DFT results

Formula; Space group; System; Functional; Remark; Surface energy σ [J m-2]
monoclinic Bi2Te4O11(101) surface; C2/c, no. 15; -; r²SCAN; -; 0.24
orthorhombic NdNiGe2(111) surface; Cmcm, no. 63; without spin polarization; r²SCAN; -; 1.23
monoclinic Ni3Sn4(112) surface; C2/m, no. 12; without spin polarization; r²SCAN; -; 1.07
CrAs; P63/mmc; (20-21) surface; r²SCAN; -; 1.47
Sc2Ti2O7; Fd-3m; (110) surface; r²SCAN; perhaps lowered by a distortion; 1.01
fcc strontium(111) surface; -; -; r²SCAN; -; 0.38
tetragonal AgCu2AsS4(102) surface; I-42m, no. 121; -; r²SCAN; -; 0.38
epsilon-tantalum nitride(21-30) surface; P-62m, no. 189; -; r²SCAN; -; 3.07